Computed values

When a surface Ge atom (bonded to H and 2 Ge, and to F of the adsorbate; 0.1 Å above the adsorbate-free surface's top heavy atom; one of 2 alike) beside reacted XeF2 (split into Xe (with no bond to the surface) and 2 × F (on Ge)) on hydrogen-passivated Ge(100)-2×1 surface with a single H on every dimer atom (at a coverage of 0.78/nm²) is calculated with r2SCAN on r2SCAN+rVV10 geometries (remark: other products may be lower), the net Bader charge of the germanium atom in the ground state is 0.97 e, the Bader charge of Ge with the core hole (hole charge included) is 0.83 e and the initial-state Ge 3d5/2 CLS range over like atoms (max − min) is 0.20 eV.